Simulation summary

With N12, we obtain for V3MoC4 (I4/mmm) (remark: doubtful: it includes the strain energy of another functional's geometry) an energy relative to the ordered P4/mmm structure of -8.189 meV/atom. With HSE06+BSE, we obtain for C5H12O4 (I-4) (at 8 GPa) an EB of the lowest-lying direct exciton of 1.097 eV, an energy of the first bright exciton of 6.214 eV and a refractive index n at 589 nm with electron-hole interaction of 1.718. With r²SCAN+rVV10, we obtain for Ru4Co2PtNi intermetallic (Amm2) (remark: doubtful: it includes the strain energy of another functional's geometry) a heat of formation of 0.13 eV/atom. Calculations on HfZr6In intermetallic (Cmmm) (Cmmm ordering) with PET-OMat-S (machine-learned potential) yield an incompressibility of 84 GPa. Calculations on CsRbPtH4 (cesium rubidium platinum hydride) (I-4m2) (-1% uniaxial strain parallel to [100]) with hybrid DFT (HSE06) yield a length of lattice vector c of 8.459 Å, a crystallographic density Dx of 4.286 g cm⁻³, an average nearest-neighbor distance of 2.059 Å, a minimum first-shell coordination distance d_min of Cs of 3.086 Å, a longest center-to-vertex distance in the Cs coordination polyhedron of 3.092 Å and an average lateral strain of 0.327 %. Calculations on Sn4H8N2S2 (C2/c) (+2% equibiaxial strain in (001), other strain components zero) with DFT (r2SCAN) yield an electron band mass of 0.71 m0. Calculations on V3S4Se2 (P3m1) with MS0 yield a net magnetic moment μ of 0.33 μB per atom. With optB88-vdW, we obtain for C14H8S2 (P21/c) (at 8 GPa) a directionally averaged hole effective mass (harmonic mean) of 1.293 m0. Calculations on WO3 (Pbcn) (-2% biaxial strain in the (001) plane) with HSEsol yield a calculated VBM–CBM gap of 2.67 eV. In the lab, unstrained WO3 (γ, monoclinic I) shows a band gap of 2.6 eV (298 K). Calculations on BaSrAgBi intermetallic (F-43m) (biaxially strained by +2% in the (111) plane) with LAK yield a calculated smallest direct gap of 0.503 eV. With PBEsol+SOC, we obtain for CaMnAsH (P4/nmm) (at a pressure of 5 GPa) a net magnetic moment μ of 0.40 μB per atom. With GFN1-xTB (tight binding), we obtain for Nb8Mn intermetallic (I4/mmm) a c44 of 51.92 GPa, a Poisson's ratio νH in the Hill approximation of 0.323, a longitudinal acoustic velocity (polycrystalline average) of 4.263 km s⁻¹, a S-wave velocity of the polycrystalline material of 2.180 km s⁻¹ and a Debye temperature ΘD from the average sound velocity of 277.0 K.